1. amorphous InGaZnO<sub>4</sub> with a low mass density of 5.24 g cm⁻³, O atom (neighbours Ga at 1.82 Å (which has 5 O), Ga at 1.89 Å (4 O), In at 2.09 Å (5 O)), quench 7, defect-free, rearranged to lower energy, 1 eV broadening, energies calibrated to expt. ZnO peak: LAK with a full core hole on r2SCAN geometries (remark: such values missed their lab check; a learned potential made the glass) onset of the O K-edge absorption (where the cross-section reaches 0.25 Mb) 532.51 eV, centroid of the O K-edge absorption (over 528 to 548 eV) 538.89 eV, peak energy of the O K-edge absorption (1st of 2 peaks) 535.4 eV, peak energy of the O K-edge absorption (2nd of 2 peaks) 537.9 eV
2. a-InGaZnO (In:Ga:Zn = 2:3:1), O atom (of a hydroxyl; neighbours Zn at 2.08 Å (which has 5 O), In at 2.23 Å (6 O), In at 2.28 Å (7 O); H at 0.973 Å; 0.97 Å from the defect) at interstitial H (charge +1; as a hydroxyl; nearest metals Zn at 2.5 Å, In at 2.7 Å, Zn at 2.7 Å, In at 2.8 Å and Ga at 3.1 Å), spectral broadening 1 eV, measured ZnO peak used as the energy calibration standard: r2SCAN with a full core hole (remark: such values missed their lab check; a learned potential made the glass; includes a lasting rearrangement of the glass) onset of the O K-edge absorption (where the cross-section reaches 0.25 Mb) 533.30 eV, centroid of the O K-edge absorption (over 528 to 548 eV) 539.23 eV, peak energy of the O K-edge absorption (1st of 2 peaks) 536.9 eV, peak energy of the O K-edge absorption (2nd of 2 peaks) 543.1 eV